r2SCAN+rVV10 predicts that a surface Ru atom (bonded to 3 H and 9 Ru, and to Al of the adsorbate; 0.1 Å above the adsorbate-free surface's top heavy atom; one of 2 alike) beside intact adsorbed AlHMe2 on Ru(0001), with a full layer of H in fcc hollows (coverage 0.99 per nm²) (remark: a bond of the surface opens) has a shortest Ru–H bond of 1.69 angstrom, a largest bond length d(Ru–H) of 1.82 angstrom, a shortest Ru–Ru bond length of 2.67 angstrom, a largest bond length d(Ru–Ru) of 2.74 angstrom and a substrate–adsorbate bond distance d(Ru–Al) of 2.70 angstrom. HSE06 gives the aluminum–aluminum complex (Al_Hf–Al_Hf) in monoclinic HfO2 (P21/c) (spin-polarized, total moment 1 μB at charge state +1 and 0 μB at charge state 0) (remark: the same atoms are lower as another defect) a ΔQ (+1/0) of 3.48 amu^½ Å and a largest atomic displacement between the +1 and 0 charge states of 0.13 angstrom. ωB97M-V/SMD//B3LYP-D4 predicts that the wet-etch step in which H3PO4 in water breaks the Y-O bond of the Y2O3 cluster model Y(OH)F(H2O)-OY(OH)2(H2O) (extra explicit waters: 3, etchant: 1 M, path: new group binds to the metal first) (remark: this method missed its lab check; the change with temperature is unreliable; the vibrations don't confirm a saddle; the metal has fewer neighbors than in many solids, so may react far more easily than its film; the metal may hold too few waters; ωB97M-V's barriers on metals are below measured ones; forms with a further bridge, which can be much lower, were left out) has a Gibbs free energy barrier at 80 °C (largest rise from the reactants or any preceding minimum) of 42.3 kJ mol⁻¹, a log10 of the per-bond transition state theory rate in s⁻¹ at 80 °C in 1 M etchant of 6.6, a Gibbs free energy barrier at 160 °C (largest rise from the reactants or any preceding minimum) of 44.7 kJ mol⁻¹ and a log10 of the per-bond transition state theory rate in s⁻¹ at 160 °C in 1 M etchant of 7.6. RPBE//r2SCAN+rVV10 gives the reaction Ga(CH3)3(g) → Ga(CH3)2* + CH3* (dissociative adsorption) at the two atoms of one dimer (bare Ge and bare Ge) on Cl/Ge(001)-(2×1), Cl-covered everywhere but the reaction site (lateral cell area of 2.56 nm²) (remark: not checked against measurements) an energy of the product relative to the separated reactants of -1.26 eV. HSE06 predicts that the chlorine–nitrogen complex (Cl_S–N_S) in molybdenite (MoS2) (P63/mmc) (2H polytype, at the measured lattice, charge 0, C3v symmetry, local vibrational mode: the 2nd highest of 3) has a harmonic vibrational frequency of 577 1/cm. ωB97M-V//ωB97X-D3(BJ) gives the gas-phase ligand exchange ScH2Br + SiH4 → ScH3 + SiH3Br (remark: not checked against measurements) a ΔH of reaction at 298 K of 144.1 kJ mol⁻¹, a ΔG_rxn (100 °C, 1 bar) of 144.3 kJ mol⁻¹, a ΔG_rxn (200 °C, 1 bar) of 144.3 kJ mol⁻¹, a ΔG_rxn (300 °C, 1 bar) of 144.2 kJ mol⁻¹ and a ΔG_rxn (400 °C, 1 bar) of 144.1 kJ mol⁻¹. HSE06 ΔSCF on r2SCAN+rVV10 geometries predicts that a V atom (in ClHO2V; bonded to 2 O and Cl, and to O of the surface) of the adsorbed product of the step O-VOCl2* + H2O → O-VOCl(OH)* + HCl (earlier: VOCl3 binds at O-H and loses Cl as HCl) on α-cristobalite SiO2(101) surface with 4.9 single silanol groups per nm² (at a coverage of 0.61/nm²) (remark: not checked against measurements; the product may have lower forms; less sure, as electrons probably drifted into a level that the hole pulls down; less sure for a transition metal in a compound) has a V 2p3/2 binding energy shift vs. gaseous VOCl3 (reference V bonded to O and 3 Cl) of -0.77 eV. PBEsol ΔSCF on HSE06 geometries gives an O atom (bonded to 1 Si at 1.62 Å and 2 Hf at 2.19 to 2.23 Å; 2.3 Å from the defect's centre; at the interface) at an O vacancy (charge +1; spin moment 1 μB; 0.7 Å into the monoclinic HfO2 from the interface) in a stack of m-phase HfO2(001) on an amorphous SiO2 layer (remark: atoms' shifts narrowly missed their lab check; one small model of the interface) an O 1s core-level shift in the initial-state approximation, referenced to the average over interior sites of defect-free m-HfO2 of 0.75 eV and a screening part of the O 1s XPS chemical shift, measured from the mean line position within the monoclinic HfO2 with the defect absent of 0.62 eV. optB88-vdW//rev-vdW-DF2 predicts that SiH3N(CH3)2* dissociation to N(CH3)2* and SiH3* on the Si-terminated NbSi2(10-12) surface at a precoverage of 16.3 F nm⁻² (lateral cell area: 1.53 nm²) (remark: the same calculation in rev-vdW-DF2 missed its lab check on clean surfaces' barriers; the surface itself rearranges; it may split as it lands; the layer has a lower arrangement that the search missed; a structure isn't fully relaxed; the layer rearranges into a higher form than its reference, and a lower one may exist; may include a further rebuilding of the surface; the barrier may be too low, as DFT didn't follow the whole path) has an activation energy from the adsorbed reactant of 2.37 eV. DD-PBE0 predicts that amorphous indium-magnesium-zinc oxide with a cation ratio of In:Mg:Zn = 3:1:2 (remark: a learned potential made the glass; not checked against measurements) has an ion-clamped dielectric constant of 3.78. r2SCAN+rVV10 gives the etch step H2O2(g) → H2O (near the surface, with no covalent bond to it) + O (on the site's own Si and its neighbour Si), with the surface's Si-Si (the named bond) parted (the first reaction of H2O2 near the Si-Si chain bond of (*Si)(*SiH)Si(OH)2; once the site has reacted with 1 H2O) on H-terminated Si(110) (one H per surface Si atom) (1.25 nm² slab model) (remark: this method missed its lab check on barriers; another bond may react more easily) an activation barrier relative to the adsorbed reactants of 0.69 eV, a barrier height relative to the separated reactants of 0.07 eV and a reverse activation barrier of 5.65 eV. r2SCAN+rVV10 gives the reaction Sb(CH3)3(g) → Sb(CH3)2* + CH3* (dissociative adsorption; Sb(CH3)2 goes to the P atom and CH3 to the Ga atom) at the two atoms of one dimer (bare Ga and bare P) on clean GaP (001) 2×4 mixed-dimer structure (lateral cell size 2.36 nm²) (remark: not checked against measurements) an E_ads before reaction (negative = bound) of -0.96 eV and an energy of reaction from isolated reactants to product of -1.21 eV. RPBE on rescaled r2SCAN geometries gives a freestanding 2.93 nm (001) film of TaAs (I41md) (20-atomic-layer slab, asymmetrically terminated with tantalum on top, at 300 K, conduction along the high-conductance in-plane <100> axis) (remark: not checked against measurements) a ballistic conductance per unit width for a Fermi level shift of -0.2 eV of 11.7 G₀/nm, a ballistic conductance per unit width for a Fermi level shift of -0.1 eV of 10.6 G₀/nm, a ballistic conductance per unit width for a Fermi level shift of +0.1 eV of 5.80 G₀/nm and a ballistic conductance per unit width for a Fermi level shift of +0.2 eV of 5.69 G₀/nm. BEEF-vdW on rescaled rev-vdW-DF2 geometries predicts that the Si/Ti-terminated C54-TiSi2(131) surface with one top-plane Ti atom replaced by Ir (axis convention a < b < c) (remark: the same calculation in rev-vdW-DF2 missed its lab check on pure metals) has an Ir_Ti defect formation energy with chemical potentials from solid Ir and solid Ti of -0.77 eV and an energy change on moving the impurity to this site from an equivalent site 4.6 Å below the surface of -1.20 eV. r2SCAN+rVV10//rev-vdW-DF2 predicts that CH3NH2 on Al/Cu-terminated η2-CuAl(001) (axis setting b < c < a) (remark: the same calculation in rev-vdW-DF2 missed its lab check on binding energies) has a harmonic ΔG_ads at 200 °C, 10 Pa of -0.22 eV, a harmonic ΔG_ads at 300 °C, 10 Pa of 0.02 eV and a harmonic ΔG_ads at 400 °C, 10 Pa of 0.26 eV. r2SCAN+rVV10 predicts that an O atom (bonded to H and C) of intact adsorbed acetic acid on clean 4H-SiC (11-20) (at a coverage of 0.93/nm²) (remark: at best metastable, as a reacted form is lower) has an oxygen–hydrogen bond length of 0.96 angstrom, an oxygen–carbon bond length of 1.45 angstrom and a height relative to the topmost heavy atom of the surface before adsorption of 2.3 angstrom. r2SCAN with HSE06 band edges predicts that a niobium dopant on a germanium site (Nb_Ge) in alpha-quartz GeO2 (Δμ_i = 0 for all elements, relative to the elemental phases) (remark: not checked against measurements) has a defect formation energy E^f for a mid-gap Fermi level of -3.86 eV and a q minimizing the formation energy E_f(q) at E_F = E_g/2 above the VBM of 1 e. PBE0-D3(BJ) on r2SCAN+rVV10 geometries gives one H2O molecule in amorphous CaMgSi2O6 (at one cell's lowest site, centred 0.99 Å from the nearest atom of the undisturbed glass, closest contact H to O 1.41 Å) (remark: not checked against measurements; a learned potential made the glass; bonds of the glass change; for the intact gas, which may also react with the glass) an incorporation energy relative to the isolated gas species (negative if bound) of -1.18 eV. harmonic transition-state theory on RPBE//rev-vdW-DF2 gives the reaction HI* → H* + I* on Rh(111) precovered with 1.9 acac per nm² (1.57 nm² cell, acac: acetylacetonate) (remark: the saddle is mainly another motion than the bond's breaking) a log10 of the reverse reaction rate per site in s⁻¹ at unit coverages and 300 °C of -2.3. LAK on r2SCAN geometries predicts that a Zn atom (bonded to 5 O; 2.46 Å from the defect) at interstitial H (charge -1; as a hydroxyl; nearest metals Ga at 2.4 Å, Zn at 2.5 Å, Zn at 2.7 Å, Ga at 3.2 Å and Ga at 3.2 Å) in amorphous gallium zinc oxide with an atomic Ga:Zn ratio of 2:1 (remark: such values missed their lab check; a learned potential made the glass; metals trap two of the electrons) has a ⁶⁷Zn C_Q of 15.8 MHz. DD-r2SCAN gives the tin–vacancy complex (Sn_Ga–V_In) in InGaZnO4 (P2/m) (cation-ordered structure, In site coordinated by 6 O, average distance 2.19 Å, total magnetic moment 2 μB for q = 0 and 1 μB for q = -1) (remark: one charge is never the lowest (negative U); the same atoms are lower as another defect) a (0/-) thermodynamic transition level above the valence band edge of 1.71 eV and a (0/-) thermodynamic transition level below the conduction band edge of 2.37 eV. r²SCAN gives Zn-doped, O-deficient tetragonal ZrO2 (P42/nmc) with Zn on 3.12% of cation sites and compensating vacancies on 1.56% of O sites (in-plane lattice fixed to the polar phase's (111) plane at +2% biaxial strain, most stable orientation of this phase, one Zr31ZnO63 special quasirandom structure) (remark: the same calculation in r2SCAN+rVV10 missed its lab check; the tetragonal cell is distorted, and is tetragonal only on average) a ΔE vs. polar Pca21 film of 0.6 meV per formula unit. r2SCAN ΔSCF on r2SCAN+rVV10 geometries predicts that a surface Al atom (bonded to 5 O, and to O of the adsorbate; 1.6 Å below the adsorbate-free surface's top heavy atom) beside intact adsorbed EtOH on hydroxyl-terminated alpha-Al2O3(1-102) with 4.1 terminal and 4.1 bridging OH groups per square nanometer (at a coverage of 0.82/nm²) (remark: its calibration, in a metal, may not carry over) has an Al 2p3/2 binding energy (referenced to the vacuum level of the adsorbate-free surface, calibrated to one measured line) of 79.23 eV. HSE06 on r2SCAN+rVV10 geometries predicts that a (100) superlattice of anatase TiO2 and SnO2 (2 and 1 cation planes in turn, stress-free) (remark: not checked against measurements) has an energy relative to 0.667 anatase TiO2 + 0.333 rutile SnO2 of 150.8 meV per formula unit. harmonic transition-state theory on optB88-vdW//rev-vdW-DF2 gives the elementary step Al(CH3)3F* + * → Al(CH3)3* + F* on Pt(111) (remark: the same calculation in rev-vdW-DF2 missed its lab check on barriers; a bond is so stretched that an adsorbate may be little more than its pieces; a lower minimum than the products' lies just after the saddle) a log10 of the reverse reaction rate per site in s⁻¹ at unit coverages and 300 °C of 12.2. transition-state theory with Eckart tunneling on ωB97M-V//ωB97X-D3(BJ) gives the gas-phase abstraction Ti(N(CH3)2)2Cl2 + H → Ti(CH3NCH2)(N(CH3)2)Cl2 + H2 (remark: not checked against measurements) a common logarithm of the high-pressure limiting rate coefficient in cm³ molecule⁻¹ s⁻¹ at 100 °C of -13.5, a common logarithm of the high-pressure limiting rate coefficient in cm³ molecule⁻¹ s⁻¹ at 200 °C of -13.0, a common logarithm of the high-pressure limiting rate coefficient in cm³ molecule⁻¹ s⁻¹ at 300 °C of -12.6 and a common logarithm of the high-pressure limiting rate coefficient in cm³ molecule⁻¹ s⁻¹ at 400 °C of -12.3. r²SCAN gives an O atom (bonded to 3 In; 3.21 Å from the defect) at interstitial H (charge -1; as H on metal; nearest metals Zn at 1.7 Å, In at 1.8 Å, Zn at 2.8 Å, Ga at 3.1 Å and In at 3.2 Å) in amorphous 3:1:1 indium-gallium-zinc oxide (remark: such values missed their lab check; a learned potential made the glass; usually not the lowest form at this charge) a ¹⁷O quadrupole coupling C_Q (eQV_zz/h) of 5.33 MHz and an electric field gradient asymmetry parameter of 0.62. HSE06 on r2SCAN geometries gives an O atom (bonded to 3 Ga; 2.63 Å from the defect) at interstitial H (charge +1; as a hydroxyl; nearest metals Ga at 2.4 Å, Ga at 2.4 Å, Ga at 2.8 Å, Ga at 3.0 Å and Ga at 3.1 Å) in amorphous gallium zinc oxide with an atomic Ga:Zn ratio of 5:1 (remark: such values missed their lab check; a learned potential made the glass) a ¹⁷O quadrupole coupling C_Q (eQV_zz/h) of 2.62 MHz. r2SCAN+rVV10 predicts that MgO(111) (hydroxylated, initial bridging OH: 13.1 nm⁻², HCl adsorbed: 6.6 nm⁻²) (A = 0.92 nm² per surface cell) (remark: a rebuilt layer, which a real surface needn't reach) has a mean net atomic charge (Bader) before modification, surface Mg that gains 1 added Cl neighbors of 1.75 e, an avg. Bader partial charge, surface Mg carrying 1 added Cl, after modification of 1.75 e, an average initial length of the Mg–O back bonds left unbroken by the modification, for surface Mg atoms that bond to 1 added Cl of 2.067 angstrom and a mean bond distance from surface Mg carrying 1 added Cl to its back-bonded O neighbors, intact bonds, after modification of 2.070 angstrom. HSE06 gives a Ga vacancy near the interface of pseudomorphic Al0.25Ga0.75N on GaN(0001) (6.1 Å into the Al0.25Ga0.75N from interface 2, the N face, (000-1), of GaN against Al0.25Ga0.75N, at a site bonded to 4 N) (remark: one site in one model; this method missed its lab check) a 14N isotropic hyperfine interaction at the main spin-bearing atom, charge state -2 of 35.2 MHz. DD-RSH-CAM predicts that a cobalt dopant on a scandium site (Co_Sc) in cubic Sc2O3 (Ia-3) (Wyckoff 8a site, 6-fold coordinated by O, mean neighbour distance 2.12 Å) (remark: less sure for a partly filled d or f shell; the carriers may be the host's own; a charge may not be stable; the host's gap may be too wide; this method missed its lab check) has a (4+/3+) thermodynamic transition level above the valence band edge of 1.04 eV, a (4+/3+) thermodynamic transition level below the conduction band edge of 6.24 eV, a (3+/+) thermodynamic transition level above the valence band edge of 1.15 eV and a (3+/+) thermodynamic transition level below the conduction band edge of 6.12 eV. HISS predicts that a Se vacancy–O complex near the amorphous Al2O3/monolayer WSe2 interface (1.6 Å from interface 1, on the WSe2 monolayer side) (remark: one site in one model; a metastable level in HSE06; includes a wider rearrangement of the stack; an unsure charge correction; the same calculation in HSE06 missed its lab check) has a (-1/-2) charge transition level above the VBM of monolayer WSe2 of 1.35 eV.